Simulation summary

Ba$_{2}$TeSe [P4/mmm], 3 + 3 superlattice
functional: LDA
harmonic average of the effective mass of holes over crystal directions: 0.396 m₀

FeSeS [Pmn2$_{1}$]
functional: mBJ
harmonic average of the effective mass of holes over crystal directions: 0.809 m₀

NaAgIn2Se4 [I-4], 1 + 1 superlattice
functional: LDA
harmonic average of the effective mass of holes over crystal directions: 0.261 m₀

HfZrTiSnO$_{8}$ [C222], 2 + 2 superlattice
functional: PBEsol
remark: doubtful
harmonic average of the effective mass of holes over crystal directions: 4.275 m₀